DFT results

Crystal, System, Functional, Remark, Lowest-energy charge state over the entire GaN bandgap [e]
Mg on Ga's site with added H near the interface of pseudomorphic Al0.25Ga0.75N on GaN(0001), "4.0 Å into the Al0.25Ga0.75N from interface 1, the Ga face, (0001), of GaN against Al0.25Ga0.75N", r²SCAN, one site in one model; shallow levels aren't counted, 0.00